An O atom (bonded to 3 Al at 1.75 to 1.95 Å; 2.4 Å from the defect's centre; 4.5 Å into the amorphous Al2O3 from the other interface) at interstitial H (charge -1; 4.7 Å into the amorphous Al2O3 from the interface) in a stack of amorphous HfO2 on an amorphous Al2O3 substrate was studied in HSE06 ΔSCF (remark: atoms' shifts narrowly missed their lab check; one small model of the interface), where its core-level O 1s binding-energy shift (relative to the same atom without the defect) equals 0.15 eV.

Within PBEsol on r²SCAN geometries, the Mn_Al defect in cubic IrAl [Pm-3m] (remark: not checked against measurements) is found to have a solution energy (against bulk Mn and bulk Al) of 1.32 eV.

Within r²SCAN+rVV10 with HSE06 band edges, the Re_Zn defect in tetragonal MgZnSe2 [P-4m2] (chemically ordered alloy, elemental reservoirs (Δμi = 0 for all species)) (remark: not checked against measurements) is found to have a formation energy with Fermi level in mid gap of 4.75 eV and a most stable charge with Fermi level in mid gap of 1 e.

an extra Ga atom in amorphous LaAlO3 (charge +1, Fermi level at mid-gap, mean over cells' lowest sites) was studied in HSE06 on r²SCAN geometries (remark: not checked against measurements; a learned potential made the glass), where its solution energy (against a free Ga atom) equals -2.03 eV.

B substituting for Si at the coincidence interface of tetragonal MoSi2(110) with TiN(001) (substituting on the most compressed Si site, one solute atom per 1.06 nm², matched at 6:12 surface cells, rotated by 1.7°, TiN strained by 2.7% and -3.8%) was studied in DFT (r2SCAN) (remark: not checked against measurements; an idealized interface, with no sites tried inside the TiN), where its segregation energy from a substitutional site in bulk MoSi2 (negative if bound) equals -0.07 eV.

An In atom (bonded to 7 O; 3.99 Å from the defect) at interstitial H (charge -1; as H on metal; nearest metals In at 1.8 Å, In at 1.8 Å, Ga at 3.0 Å, Ga at 3.1 Å and In at 3.3 Å) in a-InGaO (In:Ga = 2:1) was studied in HSE06 on r²SCAN geometries (remark: such values missed their lab check, which had only other elements; a learned potential made the glass; usually not the lowest form at this charge), where its quadrupole coupling C_Q of ¹¹⁵In equals -154 MHz.

Within DFT (LDA), polar orthorhombic (Pca21) Hf0.5Zr0.5O2 with Sn on 6.25% of the cation sites ((111) layer under equibiaxial strain of -2%, one Hf15Zr15Sn2O64 special quasi-random cell, domain-wall-free switching through Pbcm with oxygen displaced across the cation layers) (remark: the same calculation in r2SCAN+rVV10 missed its lab check; real films switch at far lower fields) is found to have an intrinsic coercive field from the path's steepest slope (forward) of 17.4 MV/cm and an intrinsic coercive field from the path's steepest slope (backward) of 16.4 MV/cm.

Within ωB97M-V/SMD//B3LYP-D4, the second intermediate in the aqueous oxidation of the Si-H bond of Si(SiH3)(CH3)(OH)-H (a cluster model of silicon with carbon) by peracetic acid (3 further explicit waters, etchant at 1 mol/L, multistep oxidation; at this point: adduct) is found to have a Si-H Wiberg bond order (bond to the leaving group) of 0.90, an intrinsic atomic orbital charge on the central Si of 0.99 e and an intrinsic atomic orbital charge on the leaving H of -0.15 e.